Calculated properties

- WP2 (tungsten diphosphide) in C2/m, Sn substituting for W (SnW), site fraction 1/12: HSE03 density of states within about 0.4 eV of the Fermi energy 0.288 states/eV per atom
- GePdTi in P-62m: optB88-vdW density of states within about 0.4 eV of the Fermi energy 0.652 states/eV per atom